Simulation summary

At the TASK level, v_Se^0 in a sheet of VSe2H (48 atoms/cell) shows an EA of 4.6 eV.
At the DFT-HSE06 level, the (101) surface of BaAl2Si2 (I4/mmm) (8.0 Å film) shows a calculated energy gap of 0.0 eV.